Simulation summary

According to DFT (PBEsol), ordered Sn0.5Ge0.5InO3 (R3) has an electron effective mass of 0.55 electron masses.

At the DFT (PBE) level, YGa2N3 (P-3m1) shows an electron effective mass of 0.28 electron masses.

According to DFT-LDA, PtBrCl (Cc) (+1.5% biaxial strain in the (010) plane) has an electron effective mass of 0.58 electron masses.

According to rev-vdW-DF2, SrPbTi2O6 (I4mm) has an electron effective mass of 0.66 electron masses.

According to DFT-LDA, CuAlCl2Br2 (Cm) ([010] axis strained uniaxially by +2%) has an electron effective mass of 0.37 electron masses.

According to DFT (PBE), a sheet of HfZrS4 (remark: doubtful) has an electron effective mass of 0.49 electron masses.

At the PBE+D3(BJ) level, tetragonal BiOBr (P4/nmm) (+0.8% biaxial strain in the (001) plane) shows an electron effective mass of 0.40 electron masses.

According to r2SCAN meta-GGA, ordered RbCuSe0.5Te0.5 (P4mm) has an electron effective mass of 0.16 electron masses.

At the revPBE level, La3YO6 (P3m1) ([1-100] axis strained uniaxially by -2%) shows an electron effective mass of 1.70 electron masses.

At the DFT (PBE) level, ScHf2TaO8 (I-4) (ε_biax = +1% in the (001) plane) shows an electron effective mass of 1.75 electron masses.

According to DFT (PBEsol), Sn3N4 (P31c) (remark: doubtful: the gap is so narrow that the bands may be inverted) has an electron effective mass of 0.09 electron masses.

At the optB88-vdW level, ordered MoS1.75Se0.25 (P3m1) (ε_biax = -1.5% in the (0001) plane) shows an electron effective mass of 0.58 electron masses.